Computed values

DFT-LDA gives MgZn3Se3Te (P3m1) (remark: doubtful: it includes the strain energy of another functional's geometry) a formation energy per atom of -0.69 eV/atom.
HSE predicts that PbGe2Si2 (Imm2) has a formation energy per atom of 0.22 eV/atom.
GGA-PBEsol predicts that Mg2Y6GaSi3 (I4mm) has a formation energy per atom of -0.43 eV/atom.
r²SCAN gives AgFe2IO6 (R3) a formation energy per atom of -0.92 eV/atom.
GGA-PBEsol gives BaMgPt2Zn (I-4m2) a formation energy per atom of -0.66 eV/atom.
HSE gives Zn3ScS4 (Cmmm) a formation energy per atom of -0.98 eV/atom.
MACE-MPA-0 (machine-learned potential) predicts that Ti4CuHg3 (I4/mmm) has a formation energy per atom of 0.01 eV/atom.
MACE-MPA-0 (machine-learned potential) gives Ti4N5 (I4/m) a formation energy per atom of -1.55 eV/atom.
r2SCAN+SOC predicts that Hf3Sb2 (R-3m) has a formation energy per atom of -0.39 eV/atom.
DFT-LDA gives CsRbNa2Se2 (P4mm) (remark: doubtful: it includes the strain energy of another functional's geometry) a formation energy per atom of -1.13 eV/atom.
GGA-PBEsol predicts that InAl5P4As2 (P3m1) has a formation energy per atom of -0.45 eV/atom.
GGA-PBEsol gives Hf4CO3 (Pm-3m) a formation energy per atom of -1.94 eV/atom.
r2SCAN+D3(BJ)-ATM gives Na4AuHCl2 (P2/m) a formation energy per atom of -1.11 eV/atom.
WC gives SrSc2Se4 (Fd-3m) (remark: doubtful: it includes the strain energy of another functional's geometry) a formation energy per atom of -1.79 eV/atom.
r²SCAN predicts that GaB5P6 (P31m) has a formation energy per atom of -0.37 eV/atom.
PET-OMAD-S (machine-learned potential) gives Sr4Zn (I4/mmm) a formation energy per atom of -0.05 eV/atom.